We ran r2SCAN meta-GGA on the Hf–Al complex (Hf_La–Al_La) in A-La₂O₃ (in the q = +1 charge state) (remark: such values missed their lab check, which had only other elements) and found that its initial-state La 3d binding-energy shift from the perfect crystal (one atom 3.1 Å from the defect's centre, the lower in value of 2 sorts there) is 0.33 eV, its initial-state La 3d binding-energy shift from the perfect crystal (one atom 3.1 Å from the defect's centre, the higher in value of 2 sorts there) is 0.40 eV, its initial-state La 3d binding-energy shift from the perfect crystal (mean over 2 atoms 4.2 Å from the defect's centre) is 0.35 eV and its initial-state La 3d binding-energy shift from the perfect crystal (one atom 4.9 Å from the defect's centre) is 0.36 eV.